optB88-vdW//rev-vdW-DF2 run on cyclo[CH₂CH₂CH₂CH₂CH₂] adsorbed on Al/Cu-terminated θ-CuAl₂(101) (remark: the same calculation in rev-vdW-DF2 missed its lab check on binding energies) finished: ΔG of adsorption at 200 °C and a pressure of 10 Pa, harmonic adsorbate model = 0.66 eV, ΔG of adsorption at 300 °C and a pressure of 10 Pa, harmonic adsorbate model = 0.89 eV, ΔG of adsorption at 400 °C and a pressure of 10 Pa, harmonic adsorbate model = 1.11 eV
r2SCAN+rVV10//rev-vdW-DF2 run on AlH(N(CH₃)₂)2 adsorbed on Al-terminated Ni₂Al₃(101̄1) (remark: the same calculation in rev-vdW-DF2 missed its lab check on binding energies) finished: ΔG of adsorption at 200 °C and a pressure of 10 Pa, harmonic adsorbate model = -1.86 eV, ΔG of adsorption at 300 °C and a pressure of 10 Pa, harmonic adsorbate model = -1.54 eV, ΔG of adsorption at 400 °C and a pressure of 10 Pa, harmonic adsorbate model = -1.23 eV
RPBE//rev-vdW-DF2 run on atomic F adsorbed on Al/Cu-terminated η2-CuAl(001) (axes b < c < a) (remark: the same calculation in rev-vdW-DF2 missed its lab check on binding energies) finished: ΔG of adsorption at 200 °C and a pressure of 10 Pa, harmonic adsorbate model = -4.41 eV, ΔG of adsorption at 300 °C and a pressure of 10 Pa, harmonic adsorbate model = -4.21 eV, ΔG of adsorption at 400 °C and a pressure of 10 Pa, harmonic adsorbate model = -4.01 eV
optB88-vdW//rev-vdW-DF2 run on SiCl2 adsorbed on Mo/Si-terminated tetragonal MoSi2(110) (remark: the same calculation in rev-vdW-DF2 missed its lab check on binding energies) finished: ΔG of adsorption at 400 °C and a pressure of 10 Pa, harmonic adsorbate model = -0.62 eV
optB88-vdW//rev-vdW-DF2 run on adsorbed Al(CH₃)₂Cl on Al/Ru-terminated RuAl(110) (remark: the same calculation in rev-vdW-DF2 missed its lab check on binding energies; some starts fell apart, so it may be short-lived) finished: ΔG of adsorption at 200 °C and a pressure of 10 Pa, harmonic adsorbate model = -0.52 eV, ΔG of adsorption at 300 °C and a pressure of 10 Pa, harmonic adsorbate model = -0.24 eV, ΔG of adsorption at 400 °C and a pressure of 10 Pa, harmonic adsorbate model = 0.03 eV